formula  symmetry  system  functional  remark  result
cubic Li-Ag-In compound Li₂AgIn  F4̄3m  -  PBEsol + Boltzmann transport  the same calculation in r2SCAN missed its lab check  resistivity due to electron-phonon scattering at 295 K 7.52 micro-ohm cm; resistivity due to electron-phonon scattering at 373 K 9.71 micro-ohm cm; resistivity due to electron-phonon scattering at 673 K 18.0 micro-ohm cm
tetragonal Cu-Al compound CuAl₂  I4/mcm  Ti diffusing by the vacancy mechanism, replacing aluminum, with an aluminum-site vacancy as its partner  r2SCAN meta-GGA  this method missed its lab check  extrinsic diffusion activation energy (fixed vacancy concentration) 0.66 eV
tetragonal SrPd₂Sb₂ (strontium palladium antimonide)  P4/nmm  after r2SCAN structural relaxation  r2SCAN meta-GGA  -  ballistic-limit conductance per cross-sectional area, current crossing the (001) plane 0.229 ×10¹⁵ S/m²; ballistic-limit conductance per cross-sectional area, current crossing the (100) plane 0.462 ×10¹⁵ S/m²; ballistic-limit conductance per cross-sectional area, current crossing the (110) plane 0.473 ×10¹⁵ S/m²; ballistic-limit conductance per cross-sectional area, current crossing the (101) plane 0.439 ×10¹⁵ S/m²; ballistic-limit conductance per cross-sectional area, current crossing the (111) plane 0.457 ×10¹⁵ S/m²
amorphous SiO2 with 4.1 OH per nm²  -  etch step (*O)2SiCl2 + HCl(g) → (*O)SiCl3 + *OH (HCl breaking the Si-O back bond; once the site has reacted with 1 HCl), at the Si that starts bonded to O at 1.60, O at 1.61, Cl at 2.03 and Cl at 2.04 Å, whose 1.61 Å bond breaks, 1.45 nm² cell  HSE06-D3(BJ)//r²SCAN+rVV10 with a ωB97M-V cluster correction  r2SCAN+rVV10 missed its lab check on barriers; one patch of a glass that a learned potential made; one site of one small amorphous model; the surface is metastable, as it has a lower form  activation barrier relative to the adsorbed reactants 1.58 eV; energy of the transition state with respect to the infinitely separated reactants 1.15 eV; E_a,rev 1.22 eV